According to r2SCAN meta-GGA, a substitutional silicon impurity at the gallium site (site 1 of 2) in AlAs3BGa (Pm) (1 in 4) has a unit-cell parameter a of 6.634 Å, a unit-cell parameter b of 3.806 Å, a lattice constant c of 9.251 Å, an average distance from the impurity site to the 4 nearest atoms of 2.361 Å and a ΔV/V (per-atom volumes) of -0.590 %. According to r2SCAN meta-GGA, a substitutional chlorine impurity at the sulfur site (next to 4 Bi) in Bi2S4Sr (Cmcm) (1 in 16) (remark: doubtful: the cell's symmetry or starting geometry may have kept it from a lower structure) has a unit-cell parameter a of 4.144 Å, a unit-cell parameter b of 13.22 Å, a lattice constant c of 13.69 Å, an average distance from the impurity site to the 4 nearest atoms of 3.013 Å and a ΔV/V (per-atom volumes) of 1.599 %. At the r2SCAN meta-GGA level, a substitutional calcium impurity at the lanthanum site in FeIrLaSi2 (I-4m2) (1 in 5) shows a unit-cell parameter a of 4.088 Å, a lattice constant c of 10.09 Å, an average distance from the impurity site to the 16 nearest atoms of 3.218 Å and a ΔV/V (per-atom volumes) of -1.103 %. According to GGA-PBEsol, Bi substituting for Sn (site 3 of 3) in ScFe6Sn6 (P6/mmm) (1 in 18) has a unit-cell parameter a of 5.295 Å, a lattice constant c of 8.751 Å, an average distance from the impurity site to the 8 nearest atoms of 2.833 Å and a ΔV/V (per-atom volumes) of 0.588 %.